Calculated properties

Co4TiAl3 [Im-3m] / EAM (force field) / elastic modulus C11 117.3 GPa / elastic modulus C12 121.4 GPa / elastic modulus C44 69.34 GPa
Ba₂HfO₄ (barium hafnium oxide) [No. 139] / PET-MAD-S 1.6 (machine-learned potential) / elastic modulus C44 51.01 GPa